Computed values

Co2P2O7 (space group P-1); r2SCAN+U; single-crystal elastic constant C11 206 GPa; single-crystal elastic constant C12 112 GPa; single-crystal elastic constant C13 106 GPa; single-crystal elastic constant C22 203 GPa; single-crystal elastic constant C23 128 GPa; single-crystal elastic constant C33 197 GPa
NiPd2Se4 (space group C2/m); DFT-r2SCAN; number of 3d electrons per nickel atom in filled states 8.8; DOS-weighted average of E − EF over occupied Ni 3d states -2.03 eV; number of 4d electrons per palladium atom in filled states 8.9; DOS-weighted average of E − EF over occupied Pd 4d states -3.57 eV; number of 4p electrons per selenium atom in filled states 4.3; DOS-weighted average of E − EF over occupied Se 4p states -3.98 eV